Calculated properties

TiGe (Cmcm) by SCAN -> D(E) averaged from about 0.4 eV below to about 0.4 eV above EF 0.510 states/eV per atom
ClScSe (No. 59) by rVV10 (remark: doubtful) -> hole eff. mass (directional harmonic avg.) 0.543 m₀